DFT results

Calculations on ordered Cs<sub>0.5</sub>Rb<sub>0.5</sub>Ag<sub>3</sub>Se<sub>2</sub> (space group Cm) with SevenNet-l3i5 (machine-learned potential) yield an E<sub>form</sub> of -0.44 eV per atom. With HSE06, we obtain for VW (space group R-3m) an E<sub>form</sub> of 0.30 eV per atom. With HSE06, we obtain for Sc<sub>6</sub>Se<sub>5</sub> (space group C2/m) a computed bandgap energy of 0.00 eV. With r2SCAN, we obtain for Sr<sub>2</sub>Mo<sub>2</sub>CP<sub>2</sub> (space group C2/m) (+1% biaxial strain parallel to (100)) a distance from strontium to the furthest atom in its first coordination sphere of 2.852 angstrom and a strain perpendicular to the (100) plane of -0.834 %. With r2SCAN, we obtain for Sr<sub>4</sub>SbAsBr<sub>2</sub> (space group I-4m2) a unit cell dimension a of 6.432 angstrom, a cell parameter along the c axis of 13.49 angstrom, a crystallographic density D<sub>x</sub> of 4.208 g cm⁻³ and an average nearest-neighbor distance of 3.154 angstrom. Calculations on MgAl<sub>2</sub>SiO<sub>6</sub> (space group R-3) with PBEsol yield an E<sub>form</sub> of -2.91 eV per atom. With rVV10, we obtain for XeC<sub>2</sub>O<sub>4</sub>F<sub>2</sub> (space group C2/m) a crystallographic density D<sub>x</sub> of 2.827 g cm⁻³, an average nearest-neighbor distance of 1.468 angstrom, a unit cell dimension a of 6.258 angstrom, a unit cell dimension b of 10.04 angstrom, a cell parameter along the c axis of 4.815 angstrom and a conventional unit cell angle β of 91.79 °. Calculations on Hf<sub>2</sub>RuIr (space group Fm-3m) with rev-vdW-DF2 yield an average volume per atom of 17.1 Å3/atom. Calculations on MgNbFe<sub>2</sub> (space group Fm-3m) with r2SCAN yield an average volume per atom of 15.2 Å3/atom. With PET-MAD-S 1.6 (machine-learned potential), we obtain for Li<sub>2</sub>SrNb<sub>2</sub>O<sub>7</sub> (space group I4/mmm) (+1% biaxial strain parallel to (001)) an energy relative to the unstrained structure of 2.309 meV atom⁻¹ and an average in-plane stress (tensile positive) of 3.132 GPa. With r2SCAN, we obtain for W<sub>2</sub>Te (space group C2/m) an average distance from the Te site to its first coordination shell of 2.823 angstrom. With MACE-MPA-0 (machine-learned potential), we obtain for ZnVPO<sub>6</sub> (space group Cm) a lowest ω<sub>opt</sub>(Γ) (< 0 if imaginary) of -275.6 1/cm. Calculations on AlPt<sub>2</sub>Cu<sub>5</sub> (space group C2/m) with PET-OMat-S (machine-learned potential) yield a lowest ω<sub>opt</sub>(Γ) (< 0 if imaginary) of 69.75 1/cm. Calculations on Sc8Ge4TeSe3 (space group R-3m) (on the lattice of Sc8Si4TeSe3) with PET-OMat-S (machine-learned potential) yield a K<sub>0</sub> of 76 GPa. With r2SCAN, we obtain for Pb<sub>2</sub>LaBiO<sub>6</sub> (space group C2/m) an average volume per atom of 16.5 Å3/atom. With r2SCAN, we obtain for Y<sub>3</sub>SiN (space group Pm-3m) a polycrystalline longitudinal sound velocity of 6.220 km/s, a transverse elastic wave velocity in the polycrystal of 3.709 km/s and a Debye temperature from elastic constants of 445.5 K. With PBEsol, we obtain for CoPtPdCu (space group P4mm) (spins 120° spiral) an average nearest-neighbor distance of 2.597 angstrom. Calculations on Zr<sub>2</sub>AlC MAX phase with SevenNet-0 (machine-learned potential) yield an arithmetic mean of the Voigt and Reuss shear moduli of 45.41 GPa, a modulus of elasticity (Hill average) of 121.1 GPa, a C<sub>11</sub> of 169.6 GPa, a C<sub>12</sub> of 80.73 GPa, a C<sub>13</sub> of 99.11 GPa and a C<sub>33</sub> of 198.3 GPa. Calculations on La2S2Te (space group Immm) with v2-sregTM yield a computed bandgap energy of 2.12 eV. With PBEsol+D3, we obtain for CaCdOS (space group P6<sub>3</sub>mc) (under uniaxial strain of +1.5% in the [0001] direction) a computed lowest direct band-gap energy E<sub>dir</sub> of 1.540 eV. Calculations on D03 Fe<sub>3</sub>Ge (+1% biaxial strain parallel to (110)) with PBEsol (remark: doubtful) yield an energy relative to the unstrained structure of 2.832 meV atom⁻¹. With r2SCAN, we obtain for La2VNiO6 (space group R-3) (-0.5% biaxial strain in the (0001) plane) (remark: not the ground state) an average volume per atom of 11.7 Å3/atom. With HSE06@PBE, we obtain for a 2D sheet of As<sub>2</sub>Se<sub>3</sub> (strained -1.2% along both in-plane axes) an E<sub>vac</sub> − E<sub>CBM</sub> of 4.05 eV. Calculations on TiW (space group P4/mmm) with AM05 yield an average DOS within approximately ±0.4 eV of the Fermi level of 1.514 states/eV per atom. Calculations on Zn<sub>6</sub>SSe<sub>2</sub>Te<sub>3</sub> (space group Pm) with Stillinger-Weber (force field) yield a lowest ω<sub>opt</sub>(Γ) (< 0 if imaginary) of 62.46 1/cm. With PBEsol, we obtain for NiFe<sub>2</sub>TiO<sub>6</sub> (space group R3) an E<sub>form</sub> of -1.67 eV per atom. With MACE-MPA-0 (machine-learned potential), we obtain for Sr<sub>3</sub>Sc<sub>2</sub>TiO<sub>9</sub> (space group P-3m1) an E<sub>form</sub> of -3.06 eV per atom. With PBEsol, we obtain for Sc<sub>2</sub>InSe (space group R-3m) (+3% [11-20] uniaxial strain, lateral dimensions fixed) an average DOS within approximately ±0.2 eV of the Fermi level of 0.568 states/eV per atom, an avg. Fermi velocity v<sub>F</sub> of 3.733 10⁵ m/s, an energy relative to the unstrained structure of 6.928 meV atom⁻¹ and a longitudinal stress in uniaxial tension (+) or compression (−) of 3.355 GPa. Calculations on YCr2Si2 (space group I4/mmm) with PBEsol yield a net magnetic moment μ of 0.00 μB per atom. Calculations on MgSnC<sub>2</sub>N<sub>4</sub> (space group R-3m) with r2SCAN yield an average electron effective mass of 0.63 m₀. With MS-PBEl, we obtain for Fe<sub>3</sub>N<sub>2</sub> (space group R-3c) an average DOS within approximately ±0.2 eV of the Fermi level of 1.143 states/eV per atom. Calculations on Zr<sub>2</sub>RuNiBi<sub>2</sub> (space group I-42d) with r2SCAN yield a computed bandgap energy of 0.54 eV.